Simulation summary

PBEsol on HSE06+D3(BJ) geometries predicts that an O vacancy with added F (charge +1; 0.5 Å into the amorphous HfO2 from the interface; nearest its centre are F at 0.0 Å, Hf at 1.9 Å and O at 2.6 Å) in a stack of amorphous HfO2 on monolayer WSe2 (remark: atoms' shifts narrowly missed their lab check; one small model of the interface; includes a wider rearrangement of the stack; atoms move off their sites) has a Se 3d ΔBE due to the defect (initial state, single atom, r = 4.0 Å from the defect centre) of -0.04 eV and a W 4f ΔBE due to the defect (initial state, single atom, r = 4.2 Å from the defect centre) of -0.03 eV.